Calculated properties

## rocksalt MgO, O-site S (S_{O}), charge +1, spin 1/2, about D2h symmetry, nucleus: Mg with 6 O at 2.10 to 2.11 Å, 3.63 Å from the atom with the most spin, mean of 4 alike
r2SCAN on HSE06 geometries results
remark: the isotropic part lacks core polarization
isotropic part of the ²⁵Mg hyperfine tensor: 0.58 MHz
b(²⁵Mg) = (A∥ − a)/2: -0.06 MHz